Computed values

the dissociation of adsorbed CHCCCHCO into adsorbed CHCCCHC and O on Ir(100) was studied in rev-vdW-DF2 (remark: this method missed its lab check), where its Ea from the adsorbed reactant equals 0.95 eV.
the elementary step RuOF₄* → RuF₄* + O* on C₂H₅-covered Ru(0001) with 4.9 preadsorbed C₂H₅ per nm² (simulation cell of 1.02 nm² in the surface plane) was studied in RPBE//rev-vdW-DF2 (remark: the layer has a lower arrangement that the search missed; the saddle has no imaginary mode on a rigid slab; the search may have missed a lower arrangement of the layer), where its Ea from the adsorbed reactant equals 0.21 eV and its change in transition-state energy from the clean surface, with both energies relative to the gas equals 0.78 eV.
Within optB88-vdW//rev-vdW-DF2, splitting of chemisorbed C₂H₂ into adsorbed CHC and a hydrogen adatom on Al-terminated NiAl(100) (remark: the same calculation in rev-vdW-DF2 missed its lab check) is found to have an Ea from the adsorbed reactant of 1.45 eV and a transition-state energy relative to the gas-phase reactant of -1.70 eV.
the reaction Mo((CH₃)₃CN)2(N(CH₃)₂)2* → Mo(CH₃C(CH₂)(CH₃)N)((CH₃)₃CN)(N(CH₃)₂)2* + H* on Mo(321) precovered with 5.4 CO per nm² (simulation cell of 1.67 nm² in the surface plane) was studied in rev-vdW-DF2 (remark: this method missed its lab check on clean surfaces' barriers), where its Ea from the adsorbed reactant equals 0.61 eV, its transition-state energy relative to the gas-phase reactant equals -2.67 eV and its change in transition-state energy from the clean surface, with both energies relative to the gas equals 1.40 eV.